Task: estimate the rev-vdW-DF2 result for Al(C2H5)I2 adsorbed on Al/Cu-terminated θ-CuAl2(101) (remark: some starts fell apart, so it may be short-lived).
Answer: d(Al_ads–Cu_surf), shortest 2.36 Å, shortest adsorbate-surface Al-Al bond length 3.16 Å, d(I_ads–Al_surf), shortest 2.69 Å, Al–C bond length in the adsorbate 1.98 Å, C–C bond length in the adsorbate 1.53 Å and d_max(Al-I) within the adsorbate 2.96 Å